Calculated properties

r2SCAN gives orthorhombic LiLa₄AlO₈ (Cmmm) a mean atomic volume of 13 Å3/atom.
r2SCAN+rVV10 predicts that Rb2LiPaTe4 (P2/m) has a calculated E_g of 1.0 eV.
r2SCAN predicts that Ce2BeS4 (P21/m) has a conduction-band density-of-states effective mass of 0.65 m_0, an effective density of states in the conduction band at room temperature of 1.3e+19 per cm³, a splitting between the lowest CB and the next like-spin CB of 0.33 eV, a hole DOS mass m_dh of 18 m_0, an effective density of states in the valence band at room temperature of 2e+21 per cm³ and a splitting between the top valence band and the next same-spin band of 0.01 eV.
r2SCAN predicts that cubic ZrRhIrIn (F4̄3m) has an imaginary dielectric function ε_2 (interband only) at 3 eV of 19 and an imaginary dielectric function ε_2 (interband only) at 5 eV of 12.
r2SCAN gives tetragonal ordered TiFeCoIn₀.₅Ga₀.₅ (P4̄m2) an imaginary dielectric function ε_2 (interband only) at 3 eV of 20 and an imaginary dielectric function ε_2 (interband only) at 5 eV of 8.9.
r2SCAN gives cubic Cu₂Sn (Fd3̄m) a formation enthalpy of 0.1 eV per atom.
r2SCAN predicts that tetragonal Y₂NiAl₄Si₂ (I4/mmm) has a calculated E_g of 0.0 eV.
r2SCAN predicts that Y3MgCu2 (P4/mmm) has a calculated E_g of 0.0 eV.